## Sc5C [R-3m]
MACE-MPA-0 (machine-learned potential) results
K0: 58 GPa

## TiAg2Al4 [R-3m]
MACE-MPA-0 (machine-learned potential) results
K0: 86 GPa

## Cs2SCl2Br4 [I4/mmm]
PET-OMat-S+D3(BJ) (machine-learned potential) results
K0: 13 GPa

## SrEu4Ag5 [P4/mmm]
PET-OMat-S (machine-learned potential) results
K0: 34 GPa

## Mg3S2Te [Immm]
DFT (PBEsol) results
K0: 65 GPa

## La3Mg4Y [P4/mmm]
WC results
K0: 40 GPa

## AlSI [P2_1/m]
DFT (LDA) results
K0: 18 GPa

## CoAg3Cu4 [P2/m]
DFT (PBEsol) results
K0: 149 GPa